DFT results

ZnWNb$_{14}$ (P4/mmm), neutral point defect v$_{\mathrm{Nb}}$ (site 4 of 5), simulation box of 32 atoms by r2SCAN => mean outward relaxation of the nearest neighbours around the defect -0.090 Å, largest host-atom relaxation distance 0.091 Å
Rb2FeI4 (P21), neutral Rb vacancy (7-fold site), 28-atom cell by r2SCAN => mean outward relaxation of the nearest neighbours around the defect 0.076 Å, largest host-atom relaxation distance 0.569 Å
MoWTaP$_{3}$ (R3), neutral point defect v$_{\mathrm{W}}$, simulation box of 24 atoms by r2SCAN => mean outward relaxation of the nearest neighbours around the defect -0.028 Å, largest host-atom relaxation distance 0.065 Å
BiN9 (P-1), neutral N vacancy (site 3 of 9), 40-atom cell by r²SCAN+D3(BJ) => mean outward relaxation of the nearest neighbours around the defect -0.633 Å, largest host-atom relaxation distance 0.936 Å
ZnTi$_{4}$Ge$_{7}$ (I$\bar{4}$m2), neutral point defect v$_{\mathrm{Zn}}$, simulation box of 48 atoms by r2SCAN => mean outward relaxation of the nearest neighbours around the defect -0.048 Å, largest host-atom relaxation distance 0.089 Å
InCuCoSc (F$\bar{4}$3m), neutral point defect In$_{\mathrm{Cu}}$, simulation box of 32 atoms by PBEsol => mean outward relaxation of the nearest neighbours around the defect 0.112 Å, largest host-atom relaxation distance 0.118 Å
cubic Laves phase Fe$_{2}$Zr, neutral point defect Zr$_{\mathrm{Fe}}$, simulation box of 24 atoms by r2SCAN => mean outward relaxation of the nearest neighbours around the defect 0.073 Å, largest host-atom relaxation distance 0.089 Å
ZnCoRhTa (I$\bar{4}$m2), neutral point defect v$_{\mathrm{Ta}}$, simulation box of 32 atoms by r2SCAN => mean outward relaxation of the nearest neighbours around the defect -0.030 Å, largest host-atom relaxation distance 0.087 Å